DFT results

Zr6CN5 (C2/m), (100) surface, 4.8 Å film
functional: PW91
remark: doubtful: it includes the strain energy of another functional's geometry
surface energy γ: 2.71 J m⁻²

TiHfSe₄ (P3̄m1), S atom occupying a Se lattice site (S_{Se}) (next to 3 Ti), 1 of 16 replaced
functional: r2SCAN+D3(BJ)
substitution energy E_sub: -0.33 eV